Task: estimate the r2SCAN result for the (As$_\text{Ge}$ + P$_\text{Ge}$) complex in diamond-cubic Ge (net spin 0 μB at charge +2 and 1 μB at charge +1) (remark: the pair isn't bound at some charges).
Answer: configuration coordinate displacement ΔQ for the +2/+1 transition 2.97 amu^½ Å and maximum displacement of any atom between the q = +2 and q = +1 geometries 0.21 Å